DFT results

Task: estimate the r2SCAN result for Ca₂AlBiO₆ (space group P2₁/c).
Answer: directionally averaged hole effective mass (harmonic mean) 2.933 m_0

Q: What does rVV10 give for InAlTe2S (space group Cm) (remark: doubtful: the gap is so narrow that the bands may be inverted)?
A: The directionally averaged hole effective mass (harmonic mean) is 0.441 m_0.

Q: What does r2SCAN give for La3Al5SnO14 (space group P321)?
A: The directionally averaged hole effective mass (harmonic mean) is 2.900 m_0.

Q: What does rVV10 give for CoRh₃Te₄Br₄ (space group R3m)?
A: The directionally averaged hole effective mass (harmonic mean) is 1.016 m_0, the GH is 15.64 GPa, the Young's modulus E in the Hill approximation is 40.94 GPa, the elastic constant C11 is 88.64 GPa, the elastic constant C12 is 35.12 GPa and the elastic constant C13 is 17.06 GPa.

Q: What does PBEsol give for CdAl₄As₄S (space group Cm)?
A: The directionally averaged hole effective mass (harmonic mean) is 0.276 m_0 and the optical transition energy (median) is 4.372 eV.

Task: estimate the r2SCAN result for BPSe₄ (space group I4̄).
Answer: directionally averaged hole effective mass (harmonic mean) 0.439 m_0

Task: estimate the MS-PBEl result for Fr₂MgSeS (space group Ima2).
Answer: directionally averaged hole effective mass (harmonic mean) 1.550 m_0 and Fr₂MgS₂–Fr₂MgSe₂ mixing energy (Ibam endmembers as reference) 2.888 meV/atom

Task: estimate the vdW-DF-cx result for LiTa3O8 (space group P21/c) (remark: doubtful).
Answer: directionally averaged hole effective mass (harmonic mean) 2.048 m_0

Task: estimate the revTPSS result for molybdenum ditelluride (space group P6̄m2).
Answer: directionally averaged hole effective mass (harmonic mean) 0.878 m_0

Task: estimate the r2SCAN result for Ba2SrLu4O9 (space group R32).
Answer: directionally averaged hole effective mass (harmonic mean) 1.044 m_0 and Ba₃Lu₄O₉–Sr₃Lu₄O₉ mixing energy (R32 endmembers as reference) 14.18 meV/atom

Q: What does HSE06 give for AlGaSiO₅ (space group Cmc2₁)?
A: The directionally averaged hole effective mass (harmonic mean) is 1.776 m_0.

Task: estimate the BEEF-vdW result for Sr₂Ca₂Bi₂S (space group I4/mmm).
Answer: directionally averaged hole effective mass (harmonic mean) 0.219 m_0

Q: What does r2SCAN give for Tl6AsPO8 (space group P3)?
A: The directionally averaged hole effective mass (harmonic mean) is 1.306 m_0 and the Tl₃PO₄–Tl₃AsO₄ mixing energy (P63 endmembers as reference) is 0.148 meV/atom.

Q: What does optB86b-vdW give for ordered Sc₀.₂In₀.₄Ga₀.₄N (space group Cm) (remark: doubtful)?
A: The directionally averaged hole effective mass (harmonic mean) is 0.495 m_0.

Task: estimate the PBEsol result for Tl₂ZnSnSe₄ (space group I4̄2m) (remark: doubtful: the gap is so narrow that the bands may be inverted).
Answer: directionally averaged hole effective mass (harmonic mean) 0.434 m_0

Task: estimate the PBEsol result for ordered LaAl₀.₇₅Ga₀.₂₅O₃ (space group P1̄) (remark: doubtful).
Answer: directionally averaged hole effective mass (harmonic mean) 1.552 m_0